We ran PET-OMAD-S (machine-learned potential) on 1T-PtSe<sub>2</sub> (P-3m1) (remark: doubtful: it includes the strain energy of another functional's geometry) and found that its energy of formation is -0.41 eV/atom.
We ran vdW-DF-cx on tetragonal Hf<sub>4</sub>CN<sub>2</sub> (I4/mmm) (remark: doubtful: it includes the strain energy of another functional's geometry) and found that its energy of formation is -1.56 eV/atom.
We ran PET-OMat-S+D3(BJ) (machine-learned potential) on orthorhombic CsAgP<sub>2</sub>S<sub>6</sub> (Imm2) (remark: doubtful: it relaxed to a cell whose proportions differ from the given one's by over 8%) and found that its energy of formation is -0.47 eV/atom.
We ran PBE on hexagonal La<sub>5</sub>CoSb<sub>3</sub> (P6<sub>3</sub>/mcm) and found that its energy of formation is -0.87 eV/atom.
When hexagonal Zn<sub>3</sub>AlPAs<sub>2</sub> (P-6m2) is calculated with PET-OMAD-S (machine-learned potential), the energy of formation is -0.03 eV/atom.
We ran PBEsol on InGaAlSb3 (Cm) (started as Cm (form 2)) and found that its energy of formation is -0.09 eV/atom.
When tetragonal Hg<sub>2</sub>NiF<sub>6</sub> (P4<sub>2</sub>/mnm) is calculated with PBE+U, the energy of formation is -1.90 eV/atom.
When trigonal In<sub>4</sub>Te<sub>2</sub>SeS (P3m1) is calculated with PBEsol+D3(BJ), the energy of formation is -0.33 eV/atom.
When tetragonal K<sub>2</sub>CoPdF<sub>6</sub> (P4/mmm) is calculated with WC, the energy of formation is -2.07 eV/atom.
We ran PET-OMat-S (machine-learned potential) on orthorhombic Pd<sub>2</sub>GaAl<sub>3</sub> (Fmm2) and found that its energy of formation is -0.50 eV/atom.
We ran PBE on rhombohedral Ta<sub>2</sub>Nb<sub>3</sub>N<sub>5</sub> (R-3m) and found that its energy of formation is -0.95 eV/atom.
We ran PBEsol on cubic perovskite CsPbBr<sub>3</sub> and found that its energy of formation is -1.41 eV/atom.
When orthorhombic TaSbO<sub>5</sub> (Pmc2<sub>1</sub>) is calculated with LAK (remark: doubtful: it includes the strain energy of another functional's geometry), the energy of formation is -2.25 eV/atom.
When rhombohedral Hg<sub>2</sub>Zn<sub>3</sub>S<sub>4</sub>Se (R3m) is calculated with PBE (remark: doubtful: it includes the strain energy of another functional's geometry), the energy of formation is -0.55 eV/atom.
We ran MACE-MPA-0 (machine-learned potential) on CoMnNi₅Os (Pmm2) and found that its energy of formation is 0.03 eV/atom.
When rhombohedral Ru<sub>4</sub>SiGe<sub>3</sub> (R3) is calculated with PBE, the energy of formation is -0.34 eV/atom.